DFT results

r²SCAN predicts that monolayer GeSe in the SnS structure (at -2% strain along the zigzag axis with the other axis held, uniform polarization reversal at fixed lattice) (remark: not checked against measurements; the gap closes away from the polar form, so it's sensitive to the k-mesh) has an energy barrier ΔE for ferroelectric switching of 520.92 meV per 4-atom cell. r²SCAN predicts that monolayer SnSe in the SnS structure (under +1% biaxial strain, homogeneous polarization switching with fixed lattice constants) (remark: not checked against measurements) has an energy barrier ΔE for ferroelectric switching of 131.94 meV per 4-atom cell.